{"formula": "Ga3BN2P2", "sg": "P3m1", "case": "(11-20) surface, 5.0 Å film", "xc": "DFT-r2SCAN", "ionisation energy [eV]": 5.57}
{"formula": "AuLa2P2O (110)", "sg": "C2/m, no. 12", "case": "4.0 Å slab", "xc": "DFT-HSE06", "ionisation energy [eV]": 4.46}
{"formula": "Pb4CdS5", "sg": "Immm", "case": "(010) surface, 11.7 Å film", "xc": "HSE12s", "ionisation energy [eV]": 4.68}
{"formula": "Zn2HgTe3 (010)", "sg": "Cc, no. 9", "case": "13.2 Å slab", "xc": "PBEsol+D3(BJ)", "ionisation energy [eV]": 5.14}
{"formula": "HgPtCs2Br6 (100)", "sg": "I4/mmm, no. 139", "case": "3.9 Å slab", "xc": "DFT-HSE06", "ionisation energy [eV]": 6.27}
{"formula": "SnInYBr6 (11-20)", "sg": "P312, no. 149", "case": "14.8 Å slab", "xc": "DFT (LDA)", "ionisation energy [eV]": 6.08}
{"formula": "InFrO2 (110)", "sg": "I-42d, no. 122", "case": "11.2 Å slab", "xc": "HISS", "ionisation energy [eV]": 5.80}
{"formula": "BaMg2FeH8", "sg": "P-3m1", "case": "(10-10) surface, 11.7 Å film", "xc": "DFT-r2SCAN", "ionisation energy [eV]": 4.00}